Calculated properties

transition-state theory on optB88-vdW//r²SCAN+rVV10 predicts that MoO2Cl2 adsorbed on a full inhibitor layer of CF3COOH (bound by CF3COOH + OH* → C2O2F3* + H2O; 3.4 per nm²) on amorphous SiO$_2$ with 4.1 OH per 100 Å² of surface (10 Pa gas pressure, 1.45 nm² cell) (remark: not checked against measurements; one patch of a glass that a learned potential made; the slab has a lower form; with estimated vibrations) has a log10 of the equilibrium fractional coverage by the intact molecule at 400 °C, ignoring reactions of -9.4.
transition-state theory on r²SCAN+rVV10 predicts that (diisopropylamino)silane adsorbed on a full inhibitor layer of aniline (bound by aniline → C6H6N* + ½ H2; 2.0 per nm²), less one molecule per cell, on bare (110) face of tungsten (10 Pa gas pressure, 1.48 nm² cell) (remark: not checked against measurements; with estimated vibrations) has a log10 of the equilibrium fractional coverage by the intact molecule at 250 °C, ignoring reactions of 0.0.
transition-state theory on HSE06-D3(BJ)//r²SCAN+rVV10 predicts that Ge2H6 adsorbed on amorphous Si3N4 with 4.3 NH2 and 4.3 NH per nm² (1.16 nm² cell, gas at 10 Pa) (remark: not checked against measurements; one patch of a glass that a learned potential made; the slab has a lower form) has a log10 of the equilibrium fractional coverage by the intact molecule at 250 °C, ignoring reactions of -6.5.